Simulation summary

gaseous SeMe(SiH3)⁺, doublet, cation of: methyl(silyl)selenium / ωB97X-D3(BJ) / q$_{Hirshfeld}$(Se) 0.43 e / methyl ligand Hirshfeld charge q(Me) 0.21 e / Hirshfeld charge on SiH3 0.36 e / unpaired spin population on selenium from Hirshfeld analysis 0.86 / Hirshfeld spin on the Me ligand 0.08 / Hirshfeld-partitioned spin population of the silyl substituent 0.06
an isolated pair of neutral H and La atoms, lowest electronic state found, relative to the separate atoms / scalar-relativistic MP2 (remark: not checked against measurements) / two-body interaction energy at 0.05 Å separation 10549.6 eV / two-body interaction energy at 0.07 Å separation 6580.2 eV / two-body interaction energy at 0.15 Å separation 1948.3 eV / two-body interaction energy at 0.2 Å separation 1166.0 eV / two-body interaction energy at 0.25 Å separation 748.1 eV / two-body interaction energy at 0.3 Å separation 501.2 eV
bilayer van der Waals heterostructure of SnS$_2$ on GaS in the antiparallel AbbA CbA configuration, sites lettered from the bottom, anions in capitals, strained to a common lattice / HSE06-D3(BJ) on r²SCAN+rVV10 geometries (remark: not checked against measurements; sensitive to the layer spacing, which this method didn't relax) / ΔE vs. AbbA BaC stacking -2.45 meV per unit cell
gas-phase reaction [ZnHF]2 → 2 ZnHF / a collision-limit estimate on CCSD(T)//PBE0-D3(BJ) (remark: not checked against measurements) / maximum possible log10 k∞ at 200 °C, k∞ in s⁻¹ 1.4 / maximum possible log10 k∞ at 300 °C, k∞ in s⁻¹ 3.9 / maximum possible log10 k∞ at 400 °C, k∞ in s⁻¹ 5.7
reaction NbCl$_5$(NH$_3$)(g) + e⁻ → NbCl$_4$(NH$_3$)⁺(g) + Cl⁻(g) + e⁻ / B2GP-PLYP-D3(BJ)//ωB97X-D3(BJ) (remark: not checked against measurements) / thermochemical threshold at 0 K 6.77 eV
monoclinic ZrO2 [P21/c], Ca on Zr's site next to interstitial H, charge -1, C1 symmetry, local vibrational mode: the highest of 2, mainly a stretch of O-H / DFT (r2SCAN) (remark: rough, as the stretch pulls hard on its neighbours) / vibrational frequency in the harmonic approximation 3216 cm^-1 / harmonic frequency with the defect's H replaced by D 2345 cm^-1 / harmonic vibrational frequency with ¹⁸O substituted for ¹⁶O at an O site 0.99 Å from the defect H atom 3205 cm^-1
beta-Ga$_2$O$_3$ [C2/m, No. 12], Li interstitial ($\mathrm{Li_{i}}$), charge +1, no free-carrier scattering, 1e20 defects/cm³ / HSE06 (partly with r²SCAN force constants) + T-matrix and Boltzmann transport (remark: the same calculation in r2SCAN missed its lab check on dopants that give free carriers; the defect's scattering is probably a little low; the longest shear waves are probably too slow) / mean defect scattering rate of 1 THz phonons 0.22 ns⁻¹
gas-phase reaction Ga(NEtMe)3 + H2S → Ga(NEtMe)2(SH) + HNEtMe / PBE0-D3(BJ) / size of the imaginary frequency along the reaction coordinate at the transition state 285 cm^-1 / interatomic distance between sulfur and hydrogen in the transition state, for the bond that breaks 1.463 Å / interatomic distance between gallium and nitrogen in the transition state, for the bond that breaks 1.909 Å / length of the incipient N-H bond at the first-order saddle point 1.619 Å / length of the incipient Ga-S bond at the first-order saddle point 2.796 Å
β-Si$_3$N$_4$(0001) covered with NH$_2$ (6.0 nm⁻²) and NH (6.0 nm⁻²), band of the rock of CH3 bonded to N (mixed with the antisymmetric Hf-N stretch of N bonded to two C and Hf; the 3rd highest in wavenumber of 3 such; 2 modes per cell) at the reacting site after the step N-H* + Hf(NMe2)4 → N-Hf(NMe2)3* + HNMe2, 1.5 nm² cell / DFT-PBEsol (remark: not checked against measurements; the product may have lower forms) / I$_{IR}$ per cell (E ⊥ surface) 7.8 km/mol
Ge(NMe2)4 adsorbed on hydroxylated α-Al2O3(0001), with 15.3 bridging OH per nm², coverage 0.73 per nm², intact / r²SCAN+rVV10 (remark: not checked against measurements) / ΔE$_{ads}$ (negative means binding) -0.99 eV
CH$_2$CH + O → C$_2$H$_2$ + OH reaction with all species adsorbed on Ir(211) / harmonic transition-state theory on rev-vdW-DF2 (remark: this method missed its lab check on barriers) / lg(k$_f$/s⁻¹) at 200 °C, site-normalised, unit coverages -6.0 / lg(k$_f$/s⁻¹) at 300 °C, site-normalised, unit coverages -2.7 / lg(k$_f$/s⁻¹) at 400 °C, site-normalised, unit coverages -0.5 / log10 of the reverse rate constant in s⁻¹ at 300 °C, per site at unit coverages -3.7
4-atom tungsten cluster on the (111) surface of silver, lowest heaped or upright form / r²SCAN+rVV10 / d$_{min}$(W-W) in the cluster 2.40 Å / minimum distance to surface Ag atoms 2.76 Å / overall charge state of the cluster from Bader charge analysis 0.95 e / Hirshfeld net spin population N↑ − N↓ of the cluster 0.0 Bohr magnetons / metal–support adhesion energy of the whole cluster, with the free cluster held in its adsorbed shape (positive if bound) 6.53 eV
gas-phase electron-impact dissociative ionization BCl(AsH$_3$) + e⁻ → Cl⁺ + B(AsH$_3$) + 2e⁻ / CCSD(T)//ωB97X-D3(BJ) (remark: not checked against measurements; the neutral has a lower form) / thermochemical threshold at 0 K 17.93 eV
gaseous PtOF, name: fluorooxoplatinum / binary-encounter-Bethe (BEB) theory on Hartree-Fock orbitals with an ωB97M-V threshold (remark: not checked against measurements; its ionization threshold is unsure; Hartree-Fock's electronic state may differ from DFT's; a ground state's spin is unsure) / total ionisation cross section σ$_{ion}$ for 100 eV electrons 7.24 Å² / total ionisation cross section σ$_{ion}$ for 200 eV electrons 6.37 Å² / total ionisation cross section σ$_{ion}$ for 500 eV electrons 4.09 Å² / total ionisation cross section σ$_{ion}$ for 1000 eV electrons 2.57 Å²
α-PbO$_2$ form of TiO$_2$ co-doped on the Ti sublattice with 2 Ga and 1 W per 8 formula units, lowest arrangement found, stress-free / DFT (LDA) (remark: the same calculation in r2SCAN+rVV10 missed its lab check; these methods wrongly put other TiO2 phases below rutile; the α-PbO2-type cell's phonons weren't tested) / relative energy (rutile = 0) -37.5 meV per formula unit
the reaction SiH3F* → SiH2F* + H* on Si-terminated tetragonal WSi2(112) / harmonic transition-state theory on rev-vdW-DF2 (remark: this method missed its lab check on barriers) / log10 k$_{fwd}$ (s⁻¹) at 200 °C 9.3 / log10 k$_{fwd}$ (s⁻¹) at 300 °C 9.6 / log10 k$_{fwd}$ (s⁻¹) at 400 °C 9.9 / log10 of the reverse rate constant in s⁻¹ at 300 °C, per site at unit coverages 0.8 / log10 γ at 300 °C, γ = reaction probability per gas-surface collision -2.9
gallium zinc oxide (amorphous, 1 Ga per 2 Zn), O atom (neighbours Ga at 1.86 Å (which has 3 O), Zn at 1.94 Å (4 O), Zn at 1.95 Å (4 O); 3.47 Å from the defect) at an O vacancy holding one H (charge 0; as H on metal; the missing O was bonded to 1 Ga and 2 Zn; nearest metals Zn at 1.4 Å, Zn at 2.0 Å, Ga at 2.6 Å, Ga at 3.2 Å and Zn at 3.5 Å) / DFT (r2SCAN) (remark: not checked against measurements; a learned potential made the glass; this form is never the stable one in HSE06) / isotropic component of the ¹⁷O hyperfine tensor -48.2 MHz / smallest-magnitude principal value of the ¹⁷O hyperfine tensor -32.0 MHz / principal ¹⁷O hyperfine coupling constant of intermediate magnitude -32.7 MHz / ¹⁷O hyperfine tensor eigenvalue of greatest magnitude -79.8 MHz
the reaction CNH2* → CNH* + H* on Si-terminated HfSi(210) (axes b < c < a) / rev-vdW-DF2 (remark: this method missed its lab check) / energy barrier for the surface reaction from the adsorbed initial state 1.16 eV
interstitial O in amorphous In-Ga-Zn oxide (In:Ga:Zn = 4:1:1), at a site where it rests at charge 0 as a peroxide ion, with O bonded to In at 2.10 Å, In at 2.37 Å, and O bonded to In at 2.23 Å, In at 2.28 Å, Fermi level at the conduction band minimum, against ½O2 / DD-PBE0 (remark: a learned potential made the glass; not checked against measurements, and a related check on crystals missed; a single hole may be bound too weakly; one site in one model; a lower form of another sort isn't counted) / formation energy in charge state -1 -0.13 eV
clean NiSi(010) (Pnma setting, b the shortest axis), surface Si atom (bonded to Si and 3 Ni, and to 2 O of the adsorbate; 0.6 Å above the adsorbate-free surface's top heavy atom) beside reacted RuO4 (split into O3Ru (on Ni and Si) and O (on Si)), coverage 0.89 per nm² / RPBE ΔSCF on r²SCAN+rVV10 geometries (remark: its lab check passed, but had no case like this; the thin slab distorts; the surface is metastable, as it has a lower form; other products may be lower) / Si 2p3/2 XPS peak position on a Fermi-referenced binding-energy scale calibrated with one measured line 100.78 eV / Si 2p3/2 core-level shift with respect to the substrate line 1.10 eV
amorphous In-Ga oxide (In:Ga = 1:1), O atom (neighbours Ga at 1.83 Å (which has 4 O), Ga at 1.92 Å (4 O), In at 2.12 Å (5 O); 3.94 Å from the defect) at an O vacancy (charge +2; the missing O was bonded to 1 In and 2 Ga; nearest metals Ga at 1.7 Å, Ga at 1.8 Å, In at 2.1 Å, Ga at 3.0 Å and Ga at 3.2 Å) / HSE06 on r²SCAN geometries (remark: such values missed their lab check; a learned potential made the glass) / ¹⁷O quadrupole coupling C_Q (eQV_zz/h) 5.73 MHz / asymmetry η$_Q$ of the quadrupole coupling tensor 0.38
the gas-phase dissociative electron attachment e⁻ + InMe(SH) → In(SH) + CH3⁻ / CCSD(T)//ωB97X-D3(BJ) (remark: not checked against measurements) / thermochemical threshold at 0 K 0.71 eV
alpha-quartz SiO$_2$ [P3$_2$21, No. 154], S at the O position (SO), charge +2, atom: Si with 3 O at 1.58 to 1.59 Å and 1 S at 2.35 Å, 1.8 Å from the defect / PBEsol ΔSCF on r²SCAN geometries (remark: such values missed their lab check; metastable, as the same atoms form a lower defect; the frozen core may make Si's shifts 10 to 20% too large) / Si 2p core-level shift relative to the perfect crystal 2.03 eV
amorphous InGaZnO$_4$ with a low mass density of 4.75 g cm⁻³, O atom (bonded to 1 In and 2 Ga; 3.86 Å from the defect) at interstitial H (charge +1; as a hydroxyl; nearest metals Ga at 2.5 Å, Ga at 2.5 Å, Zn at 2.6 Å, In at 2.9 Å and In at 3.2 Å) / HSE06 on r²SCAN geometries (remark: such values missed their lab check; a learned potential made the glass; the structure isn't a minimum in HSE06) / ¹⁷O quadrupole coupling C_Q (eQV_zz/h) 5.58 MHz